Ga3P2As [P3m1] | DFT (PBE) | formation energy -0.38 eV per atom
intermetallic LaMn4In8 [I4/mmm] | PET-OMat-S (machine-learned potential) | formation energy -0.06 eV per atom
CaZrSb2Si2 [Imm2] | DFT (PBE) | formation energy -0.18 eV per atom
Mo2GeC [P-4m2] | DFT (PBEsol) | formation energy 0.53 eV per atom
WReS2Te2 [P-6m2] | PBE+D3(BJ) | formation energy -0.19 eV per atom
Si2CGe [Cm] | DFT (PBE) (remark: doubtful: it includes the strain energy of another functional's geometry) | formation energy 0.32 eV per atom
Sr2CaMoO6 (strontium calcium molybdenum oxide) [I4/m] | DFT (PBE) | formation energy -2.80 eV per atom
Ba2ZrTiO6 (barium zirconium titanium oxide) [Pmm2] | DFT (PBEsol) | formation energy -3.30 eV per atom
SnBiSbSe4, ultrathin sheet | DFT (PBE) | formation energy -0.35 eV per atom
intermetallic Na2InSn [F-43m] | SevenNet-l3i5 (machine-learned potential) | formation energy -0.18 eV per atom
Lu3GaN4 (lutetium gallium nitride) [Pm-3m] | MACE-MPA-0 (machine-learned potential) | formation energy -1.37 eV per atom
ordered Cd0.75Hg0.25O [C2/m] | DFT (PBE) | formation energy -0.79 eV per atom
intermetallic CoNi2Cu [P2/m] | DFT-LDA (remark: doubtful: it includes the strain energy of another functional's geometry) | formation energy 0.09 eV per atom
TaPbGe2 (tantalum lead germanide) [P-4m2] | DFT (PBEsol) | formation energy 0.71 eV per atom
4H-ZnS [P63mc], started as P63mc (form 2) | WC | formation energy -0.91 eV per atom [experiment: ZnS (zinc blende, F-43m): formation enthalpy = -49.2 kcal/mol (298 K)]
Nd5Mn2B2C5 [Cmmm] | DFT (PBE) | formation energy 0.00 eV per atom